With LC-ωPBE-D3(BJ)/SMD//B3LYP-D4, we obtain for the aqueous cleavage of the Si-C bond of Si(CH3)3-CH3 (a cluster model of a low-k organosilicate) by water (3 further explicit waters, in pure water, dissociative path) (remark: this method missed its lab check) a Gibbs energy change ΔG for forming the prereaction complex from the separated reactants at 25 °C of 21.4 kJ/mol, a Gibbs energy of the first transition state relative to the separated reactants (Si-C breaks and H transfer, 25 °C) of 219.4 kJ/mol, a Gibbs free energy of the intermediate (bond cleaved, nothing in its place) relative to the separated reactants at 25 °C of 212.4 kJ/mol and a Gibbs energy ΔG of the post-reactive complex relative to the reactants at infinite separation (25 °C) of -71.6 kJ/mol.
With PBEsol ΔSCF on r²SCAN geometries, we obtain for a Hf atom (bonded to 5 O at 1.99 to 2.19 Å and 1 Al at 3.22 Å; 2.4 Å into the amorphous HfO2 from the electrode's outer plane) in a stack of amorphous HfO2 capacitor with Ti3AlC(001) electrodes (remark: atoms' shifts narrowly missed their lab check; one small model of the interface; the stack's own moments are left out; a final state screened by an electron from the metal, up to 1 eV under the poorly screened one; the oxide's binding energies are probably too high) a ΔBE (Hf 4f, Fermi-referenced solid minus vacuum-referenced HfF4 gas) of -8.89 eV.